Simulation summary

DFT (r2SCAN) run on La₂₁Cr₈C₁₂Sb₇ [Fm-3m] finished: computed energy gap including spin-orbit interaction = 0.00 eV